At the transition-state theory on r²SCAN-D4//PBE0-D3(BJ) level, the gas-phase reaction MoCl4(PMe3)2 + SiH4 → MoHCl3(PMe3)2 + SiH3Cl (remark: not checked against measurements; oxidative addition wasn't searched) shows a decadic logarithm of the rate per molecule (s⁻¹) at T = 200 °C with 100 Pa of the co-reactant of -14.7, a decadic logarithm of the rate per molecule (s⁻¹) at T = 300 °C with 100 Pa of the co-reactant of -11.9 and a decadic logarithm of the rate per molecule (s⁻¹) at T = 400 °C with 100 Pa of the co-reactant of -9.9.

According to transition-state theory on ωB97M(2)//PBE0-D3(BJ), the gas-phase reaction MoO2(iPr-amd)2 + NH3 → MoO2(NH2)(iPr-amd) + HiPr-amd (iPr-amd: N,N'-diisopropylacetamidinato) (remark: not checked against measurements; the saddle lies below the separated products; the barrier from the reactants' complex may be much higher) has a decadic logarithm of the rate per molecule (s⁻¹) at T = 200 °C with 100 Pa of the co-reactant of -7.1, a decadic logarithm of the rate per molecule (s⁻¹) at T = 300 °C with 100 Pa of the co-reactant of -5.6 and a decadic logarithm of the rate per molecule (s⁻¹) at T = 400 °C with 100 Pa of the co-reactant of -4.5.

According to transition-state theory on ωB97M(2)//PBE0-D3(BJ), the gas-phase reaction Mo(NEt2)6 + NH3 → Mo(NH2)(NEt2)5 + HNEt2 (remark: not checked against measurements; a species has a lower, rearranged form; the barrier from the reactants' complex may be much higher) has a decadic logarithm of the rate per molecule (s⁻¹) at T = 200 °C with 100 Pa of the co-reactant of -32.0, a decadic logarithm of the rate per molecule (s⁻¹) at T = 300 °C with 100 Pa of the co-reactant of -26.1 and a decadic logarithm of the rate per molecule (s⁻¹) at T = 400 °C with 100 Pa of the co-reactant of -22.0.

According to transition-state theory on ωB97M-V//PBE0-D3(BJ), the gas-phase reaction SbMe3 + NH3 → SbMe2(NH2) + CH4 (remark: not checked against measurements; the barrier from the reactants' complex may be much higher) has a decadic logarithm of the rate per molecule (s⁻¹) at T = 200 °C with 100 Pa of the co-reactant of -18.6, a decadic logarithm of the rate per molecule (s⁻¹) at T = 300 °C with 100 Pa of the co-reactant of -14.7 and a decadic logarithm of the rate per molecule (s⁻¹) at T = 400 °C with 100 Pa of the co-reactant of -12.0.

According to transition-state theory on ωB97M(2)//PBE0-D3(BJ), the gas-phase reaction Zn(OtBu)2 + H2S → Zn(OtBu)(SH) + tBuOH (remark: not checked against measurements; the reactants first form a complex; the barrier from the reactants' complex may be much higher) has a decadic logarithm of the rate per molecule (s⁻¹) at T = 200 °C with 100 Pa of the co-reactant of 3.1, a decadic logarithm of the rate per molecule (s⁻¹) at T = 300 °C with 100 Pa of the co-reactant of 2.9 and a decadic logarithm of the rate per molecule (s⁻¹) at T = 400 °C with 100 Pa of the co-reactant of 2.8.

At the transition-state theory on ωB97M-V//PBE0-D3(BJ) level, the gas-phase reaction Sb(NEt2)3 + H2O → Sb(NEt2)2(OH) + HNEt2 (remark: not checked against measurements; the barrier from the reactants' complex may be much higher) shows a decadic logarithm of the rate per molecule (s⁻¹) at T = 200 °C with 100 Pa of the co-reactant of -0.8, a decadic logarithm of the rate per molecule (s⁻¹) at T = 300 °C with 100 Pa of the co-reactant of -0.3 and a decadic logarithm of the rate per molecule (s⁻¹) at T = 400 °C with 100 Pa of the co-reactant of 0.1.

According to transition-state theory on PBE0-D3(BJ), the gas-phase reaction SiMe(OMe)3 + NH3 → Si(NH2)(OMe)3 + CH4 (remark: not checked against measurements; the barrier from the reactants' complex may be much higher) has a decadic logarithm of the rate per molecule (s⁻¹) at T = 200 °C with 100 Pa of the co-reactant of -20.5, a decadic logarithm of the rate per molecule (s⁻¹) at T = 300 °C with 100 Pa of the co-reactant of -16.6 and a decadic logarithm of the rate per molecule (s⁻¹) at T = 400 °C with 100 Pa of the co-reactant of -13.8.

According to transition-state theory on ωB97M(2)//PBE0-D3(BJ), the gas-phase reaction Hf(NEtMe)4 + HF → HfF(NEtMe)3 + HNEtMe (remark: not checked against measurements; the reactants first form a complex; a lower saddle may have been missed; the barrier from the reactants' complex may be much higher) has a decadic logarithm of the rate per molecule (s⁻¹) at T = 200 °C with 100 Pa of the co-reactant of 6.9, a decadic logarithm of the rate per molecule (s⁻¹) at T = 300 °C with 100 Pa of the co-reactant of 6.1 and a decadic logarithm of the rate per molecule (s⁻¹) at T = 400 °C with 100 Pa of the co-reactant of 5.5.

At the transition-state theory on PBE0-D3(BJ) level, the gas-phase reaction Ir(MeCp)(CO)2 + NH3 → Ir(NH2)(CO)2 + MeCpH (remark: not checked against measurements; the saddle lies below the separated products; the barrier from the reactants' complex may be much higher) shows a decadic logarithm of the rate per molecule (s⁻¹) at T = 200 °C with 100 Pa of the co-reactant of -9.9, a decadic logarithm of the rate per molecule (s⁻¹) at T = 300 °C with 100 Pa of the co-reactant of -7.8 and a decadic logarithm of the rate per molecule (s⁻¹) at T = 400 °C with 100 Pa of the co-reactant of -6.4.

At the transition-state theory on CCSD(T)//PBE0-D3(BJ) level, the gas-phase reaction AsBr3 + NH3 → AsBr2(NH2) + HBr (remark: not checked against measurements; the saddle lies below the separated products; the barrier from the reactants' complex may be much higher) shows a decadic logarithm of the rate per molecule (s⁻¹) at T = 200 °C with 100 Pa of the co-reactant of -1.5, a decadic logarithm of the rate per molecule (s⁻¹) at T = 300 °C with 100 Pa of the co-reactant of -0.7 and a decadic logarithm of the rate per molecule (s⁻¹) at T = 400 °C with 100 Pa of the co-reactant of -0.2.

According to transition-state theory on r²SCAN-D4//PBE0-D3(BJ), the gas-phase reaction MgCp2 + HF → MgCpF + CpH (remark: not checked against measurements; the saddle lies below the separated products; the reactants first form a complex; the barrier from the reactants' complex may be much higher; at the collision or kT/h limit) has a decadic logarithm of the rate per molecule (s⁻¹) at T = 200 °C with 100 Pa of the co-reactant of 7.0 and a decadic logarithm of the rate per molecule (s⁻¹) at T = 300 °C with 100 Pa of the co-reactant of 6.9.

According to transition-state theory on ωB97M-V//PBE0-D3(BJ), the gas-phase reaction Hf(OtBu)4 + H2S → Hf(OtBu)3(SH) + tBuOH (remark: not checked against measurements; the saddle lies below the separated products; the barrier from the reactants' complex may be much higher) has a decadic logarithm of the rate per molecule (s⁻¹) at T = 200 °C with 100 Pa of the co-reactant of -1.2, a decadic logarithm of the rate per molecule (s⁻¹) at T = 300 °C with 100 Pa of the co-reactant of -1.0 and a decadic logarithm of the rate per molecule (s⁻¹) at T = 400 °C with 100 Pa of the co-reactant of -0.9.

According to transition-state theory on PBE0-D3(BJ)//ωB97M-V, the gas-phase reaction In(NEt2)3 + H2S → In(NEt2)2(SH) + HNEt2 (remark: not checked against measurements; the reactants first form a complex; the barrier from the reactants' complex may be much higher) has a decadic logarithm of the rate per molecule (s⁻¹) at T = 200 °C with 100 Pa of the co-reactant of 4.7, a decadic logarithm of the rate per molecule (s⁻¹) at T = 300 °C with 100 Pa of the co-reactant of 4.1 and a decadic logarithm of the rate per molecule (s⁻¹) at T = 400 °C with 100 Pa of the co-reactant of 3.7.

According to transition-state theory on PBE0-D3(BJ), the gas-phase reaction Zr(OEt)4 + HF → ZrF(OEt)3 + EtOH (remark: not checked against measurements; the reactants first form a complex; the barrier from the reactants' complex may be much higher) has a decadic logarithm of the rate per molecule (s⁻¹) at T = 300 °C with 100 Pa of the co-reactant of 6.4 and a decadic logarithm of the rate per molecule (s⁻¹) at T = 400 °C with 100 Pa of the co-reactant of 5.9.

At the transition-state theory on ωB97M-V//PBE0-D3(BJ) level, the gas-phase reaction Ga(NEtMe)3 + NH3 → Ga(NH2)(NEtMe)2 + HNEtMe (remark: not checked against measurements; the saddle lies below the separated products; the reactants first form a complex; the barrier from the reactants' complex may be much higher) shows a decadic logarithm of the rate per molecule (s⁻¹) at T = 200 °C with 100 Pa of the co-reactant of 2.2, a decadic logarithm of the rate per molecule (s⁻¹) at T = 300 °C with 100 Pa of the co-reactant of 2.1 and a decadic logarithm of the rate per molecule (s⁻¹) at T = 400 °C with 100 Pa of the co-reactant of 2.1.

At the transition-state theory on r²SCAN-D4//PBE0-D3(BJ) level, the gas-phase reaction MoCl4(NCMe)2 + H2 → MoHCl3(NCMe)2 + HCl (NCMe: acetonitrile) (remark: not checked against measurements; oxidative addition wasn't searched) shows a decadic logarithm of the rate per molecule (s⁻¹) at T = 200 °C with 100 Pa of the co-reactant of -10.7, a decadic logarithm of the rate per molecule (s⁻¹) at T = 300 °C with 100 Pa of the co-reactant of -8.1 and a decadic logarithm of the rate per molecule (s⁻¹) at T = 400 °C with 100 Pa of the co-reactant of -6.4.

According to transition-state theory on r²SCAN-D4//PBE0-D3(BJ), the gas-phase reaction In(OtBu)3 + H2O → In(OH)(OtBu)2 + tBuOH (remark: not checked against measurements; the saddle lies below the separated products; the reactants first form a complex; the barrier from the reactants' complex may be much higher; at the collision or kT/h limit) has a decadic logarithm of the rate per molecule (s⁻¹) at T = 300 °C with 100 Pa of the co-reactant of 6.9 and a decadic logarithm of the rate per molecule (s⁻¹) at T = 400 °C with 100 Pa of the co-reactant of 6.9.

According to transition-state theory on ωB97M(2)//PBE0-D3(BJ), the gas-phase reaction RhF3 + H2 → RhHF2 + HF (remark: not checked against measurements; oxidative addition wasn't searched) has a decadic logarithm of the rate per molecule (s⁻¹) at T = 200 °C with 100 Pa of the co-reactant of 0.2, a decadic logarithm of the rate per molecule (s⁻¹) at T = 300 °C with 100 Pa of the co-reactant of 0.9 and a decadic logarithm of the rate per molecule (s⁻¹) at T = 400 °C with 100 Pa of the co-reactant of 1.3.

At the transition-state theory on r²SCAN-D4//PBE0-D3(BJ) level, the gas-phase reaction HfCp2Me2 + H2O → HfCp2Me(OH) + CH4 (remark: not checked against measurements; the barrier from the reactants' complex may be much higher) shows a decadic logarithm of the rate per molecule (s⁻¹) at T = 200 °C with 100 Pa of the co-reactant of -1.6, a decadic logarithm of the rate per molecule (s⁻¹) at T = 300 °C with 100 Pa of the co-reactant of -1.1 and a decadic logarithm of the rate per molecule (s⁻¹) at T = 400 °C with 100 Pa of the co-reactant of -0.7.

According to transition-state theory on CCSD(T)//PBE0-D3(BJ), the gas-phase reaction B(OEt)3 + HF → BF(OEt)2 + EtOH (remark: not checked against measurements; the barrier from the reactants' complex may be much higher) has a decadic logarithm of the rate per molecule (s⁻¹) at T = 200 °C with 100 Pa of the co-reactant of -5.7, a decadic logarithm of the rate per molecule (s⁻¹) at T = 300 °C with 100 Pa of the co-reactant of -4.3 and a decadic logarithm of the rate per molecule (s⁻¹) at T = 400 °C with 100 Pa of the co-reactant of -3.2.

According to transition-state theory on CCSD(T)//ωB97M-V, the gas-phase reaction SbBr3 + NH3 → SbBr2(NH2) + HBr (remark: not checked against measurements; the saddle lies below the separated products; the barrier from the reactants' complex may be much higher) has a decadic logarithm of the rate per molecule (s⁻¹) at T = 200 °C with 100 Pa of the co-reactant of -3.1, a decadic logarithm of the rate per molecule (s⁻¹) at T = 300 °C with 100 Pa of the co-reactant of -2.0 and a decadic logarithm of the rate per molecule (s⁻¹) at T = 400 °C with 100 Pa of the co-reactant of -1.2.

According to transition-state theory on PBE0-D3(BJ), the gas-phase reaction TiCp2Me2 + H2 → TiCpHMe2 + CpH (remark: not checked against measurements) has a decadic logarithm of the rate per molecule (s⁻¹) at T = 200 °C with 100 Pa of the co-reactant of -16.6, a decadic logarithm of the rate per molecule (s⁻¹) at T = 300 °C with 100 Pa of the co-reactant of -12.9 and a decadic logarithm of the rate per molecule (s⁻¹) at T = 400 °C with 100 Pa of the co-reactant of -10.2.

At the transition-state theory on PBE0-D3(BJ) level, the gas-phase reaction TiF4 + H2 → TiHF3 + HF (remark: not checked against measurements; the saddle lies below the separated products) shows a decadic logarithm of the rate per molecule (s⁻¹) at T = 200 °C with 100 Pa of the co-reactant of -14.1, a decadic logarithm of the rate per molecule (s⁻¹) at T = 300 °C with 100 Pa of the co-reactant of -10.8 and a decadic logarithm of the rate per molecule (s⁻¹) at T = 400 °C with 100 Pa of the co-reactant of -8.5.

According to transition-state theory on ωB97M-V//PBE0-D3(BJ), the gas-phase reaction Co(acac)3 + NH3 → Co(NH2)(acac)2 + Hacac (acac: acetylacetonato) (remark: not checked against measurements; the saddle lies below the separated products; a ground state's spin is unsure; the products need a change of spin; a lower saddle may have been missed; the barrier from the reactants' complex may be much higher) has a decadic logarithm of the rate per molecule (s⁻¹) at T = 200 °C with 100 Pa of the co-reactant of -9.7, a decadic logarithm of the rate per molecule (s⁻¹) at T = 300 °C with 100 Pa of the co-reactant of -7.4 and a decadic logarithm of the rate per molecule (s⁻¹) at T = 400 °C with 100 Pa of the co-reactant of -5.8.

At the transition-state theory on ωB97M(2)//PBE0-D3(BJ) level, the gas-phase reaction WF6 + H2O → WF5(OH) + HF (remark: not checked against measurements; the barrier from the reactants' complex may be much higher) shows a decadic logarithm of the rate per molecule (s⁻¹) at T = 200 °C with 100 Pa of the co-reactant of -5.5, a decadic logarithm of the rate per molecule (s⁻¹) at T = 300 °C with 100 Pa of the co-reactant of -4.0 and a decadic logarithm of the rate per molecule (s⁻¹) at T = 400 °C with 100 Pa of the co-reactant of -3.0.

According to transition-state theory on r²SCAN-D4//PBE0-D3(BJ), the gas-phase reaction Co(iPr-amd)2 + NH3 → Co(NH2)(iPr-amd) + HiPr-amd (iPr-amd: N,N'-diisopropylacetamidinato) (remark: not checked against measurements; the saddle lies below the separated products; the reactants first form a complex; the barrier from the reactants' complex may be much higher) has a decadic logarithm of the rate per molecule (s⁻¹) at T = 200 °C with 100 Pa of the co-reactant of -0.2, a decadic logarithm of the rate per molecule (s⁻¹) at T = 300 °C with 100 Pa of the co-reactant of 1.6 and a decadic logarithm of the rate per molecule (s⁻¹) at T = 400 °C with 100 Pa of the co-reactant of 2.9.

At the transition-state theory on PBE0-D3(BJ) level, the gas-phase reaction BMe3 + H2S → BMe2(SH) + CH4 (remark: not checked against measurements; the barrier from the reactants' complex may be much higher) shows a decadic logarithm of the rate per molecule (s⁻¹) at T = 200 °C with 100 Pa of the co-reactant of -6.3, a decadic logarithm of the rate per molecule (s⁻¹) at T = 300 °C with 100 Pa of the co-reactant of -4.8 and a decadic logarithm of the rate per molecule (s⁻¹) at T = 400 °C with 100 Pa of the co-reactant of -3.7.

At the transition-state theory on r²SCAN-D4//PBE0-D3(BJ) level, the gas-phase reaction TiCp(OMe)3 + HF → TiF(OMe)3 + CpH (remark: not checked against measurements; the barrier from the reactants' complex may be much higher) shows a decadic logarithm of the rate per molecule (s⁻¹) at T = 200 °C with 100 Pa of the co-reactant of -0.3, a decadic logarithm of the rate per molecule (s⁻¹) at T = 300 °C with 100 Pa of the co-reactant of 0.2 and a decadic logarithm of the rate per molecule (s⁻¹) at T = 400 °C with 100 Pa of the co-reactant of 0.6.

At the transition-state theory on ωB97M-V//PBE0-D3(BJ) level, the gas-phase reaction AsH2(tBu) + NH3 → AsH2(NH2) + isobutane (remark: not checked against measurements; the barrier from the reactants' complex may be much higher) shows a decadic logarithm of the rate per molecule (s⁻¹) at T = 200 °C with 100 Pa of the co-reactant of -27.3, a decadic logarithm of the rate per molecule (s⁻¹) at T = 300 °C with 100 Pa of the co-reactant of -22.0 and a decadic logarithm of the rate per molecule (s⁻¹) at T = 400 °C with 100 Pa of the co-reactant of -18.4.

According to transition-state theory on PBE0-D3(BJ), the gas-phase reaction ZnH2 + HF → ZnHF + H2 (remark: not checked against measurements; the barrier from the reactants' complex may be much higher) has a decadic logarithm of the rate per molecule (s⁻¹) at T = 200 °C with 100 Pa of the co-reactant of 1.4, a decadic logarithm of the rate per molecule (s⁻¹) at T = 300 °C with 100 Pa of the co-reactant of 1.9 and a decadic logarithm of the rate per molecule (s⁻¹) at T = 400 °C with 100 Pa of the co-reactant of 2.3.

According to transition-state theory on CCSD(T)//PBE0-D3(BJ), the gas-phase reaction NiI2 + SiH4 → NiHI + SiH3I (remark: not checked against measurements; the saddle lies below the separated products; the program warned about an electronic state; a large T1 diagnostic; oxidative addition wasn't searched) has a decadic logarithm of the rate per molecule (s⁻¹) at T = 200 °C with 100 Pa of the co-reactant of -2.9, a decadic logarithm of the rate per molecule (s⁻¹) at T = 300 °C with 100 Pa of the co-reactant of -1.6 and a decadic logarithm of the rate per molecule (s⁻¹) at T = 400 °C with 100 Pa of the co-reactant of -0.6.

At the transition-state theory on PBE0-D3(BJ) level, the gas-phase reaction In(OiPr)3 + H2S → In(OiPr)2(SH) + iPrOH (remark: not checked against measurements; the reactants first form a complex; the barrier from the reactants' complex may be much higher; at the collision or kT/h limit) shows a decadic logarithm of the rate per molecule (s⁻¹) at T = 200 °C with 100 Pa of the co-reactant of 6.8.